DFT results

La2TiScO6 (P4/mmm) by DFT (PBE) => mean density of states in a window of roughly ±0.2 eV centred on E_F 0.511 states/eV per atom
orthorhombic TiCoSi4 (F222), at 20 gigapascals by DFT (PBEsol) => mean density of states in a window of roughly ±0.2 eV centred on E_F 0.631 states/eV per atom
hexagonal MoN (P63/mmc), uniaxial ε_[11-20] = +1.6%, ε_⊥ = 0 by DFT (PBEsol) => mean density of states in a window of roughly ±0.2 eV centred on E_F 0.391 states/eV per atom, strain energy 4.707 meV/atom, uniaxial stress σ (positive in tension) 9.777 GPa
HfNiGe2 (Pmc21) by DFT (r2SCAN) => mean density of states in a window of roughly ±0.2 eV centred on E_F 0.517 states/eV per atom
CoCu3 (Cmmm), +3% biaxial strain in the (001) plane by DFT (PBE) (remark: doubtful: the average over energy may be far from the value at the Fermi level itself, and can even change the other way) => mean density of states in a window of roughly ±0.2 eV centred on E_F 0.695 states/eV per atom, spin polarization around the Fermi energy -50.45 %
tetragonal TiMo (P4/mmm) by DFT (PBE) => mean density of states in a window of roughly ±0.2 eV centred on E_F 1.310 states/eV per atom, ⟨v_F⟩ 3.951 10⁵ m/s, spin polarization around the Fermi energy -5.50 %, largest single-site spin moment (m_max) 0.203 μ_B, free-carrier plasma energy averaged over all directions 6.874 eV, basal-plane Drude plasma energy ħω_p 6.987 eV
orthorhombic TiMoCSn (Pmm2) by DFT (PBEsol) => mean density of states in a window of roughly ±0.2 eV centred on E_F 1.092 states/eV per atom, ⟨v_F⟩ 2.275 10⁵ m/s
rhombohedral Fe4PbSi3 (R3), using the Fe4GeSi3 cell parameters by DFT (PBEsol) => mean density of states in a window of roughly ±0.2 eV centred on E_F 0.954 states/eV per atom
trigonal ZrPt2Se6 (P-3m1), uniaxial ε_[1-100] = +2%, ε_⊥ = 0 by GFN1-xTB (tight binding) (remark: doubtful: it relaxed to a cell whose proportions differ from the given one's by over 8%) => mean density of states in a window of roughly ±0.2 eV centred on E_F 0.467 states/eV per atom, strain energy 1.863 meV/atom, uniaxial stress σ (positive in tension) 1.385 GPa
trigonal CoCuSn2 (P-3m1), (11-20) in-plane biaxial strain of -0.5% by WC => mean density of states in a window of roughly ±0.2 eV centred on E_F 0.643 states/eV per atom, ⟨v_F⟩ 5.415 10⁵ m/s
cubic Li2CuBi (Fm-3m), at 8 gigapascals by r2SCAN+D3(BJ) => mean density of states in a window of roughly ±0.2 eV centred on E_F 0.282 states/eV per atom, ⟨v_F⟩ 7.878 10⁵ m/s
orthorhombic ordered Zr0.5Ti0.5Si (Pmn21), (010) in-plane biaxial strain of +2% by DFT (PBEsol) => mean density of states in a window of roughly ±0.2 eV centred on E_F 0.314 states/eV per atom
body-centered cubic Li by r2SCAN+D3(BJ) => mean density of states in a window of roughly ±0.2 eV centred on E_F 0.440 states/eV per atom, ⟨v_F⟩ 9.158 10⁵ m/s
cubic BiTe (Fm-3m) by DFT (PBE) => mean density of states in a window of roughly ±0.2 eV centred on E_F 0.764 states/eV per atom, ⟨v_F⟩ 12.26 10⁵ m/s
trigonal CrFeAs2 (P-3m1) by WC => mean density of states in a window of roughly ±0.2 eV centred on E_F 0.649 states/eV per atom, ⟨v_F⟩ 3.438 10⁵ m/s, spin polarization around the Fermi energy 39.21 %, largest single-site spin moment (m_max) 2.466 μ_B
orthorhombic ordered Sn0.5Si1.5GeC (Pmm2), (100) in-plane biaxial strain of +2.4% by DFT (PBE) => mean density of states in a window of roughly ±0.2 eV centred on E_F 0.222 states/eV per atom